DFT results

an M-phase (P21/c) ZrO2 (110) film with 8 layers of metal ions and vacuum on both sides (2 O replaced by 2 F apiece on each surface per 39 Å² cell) was studied in r²SCAN+rVV10 (remark: not checked against measurements), where its diagonal component of the surface stress tensor along the 5.29 Å cell edge (tension positive) equals -0.05 N/m, its in-plane surface stress normal to the 5.29 Å lattice vector (positive = tensile) equals -0.54 N/m and its magnitude of the surface shear stress along the 5.29 Å cell edge equals 0.09 N/m.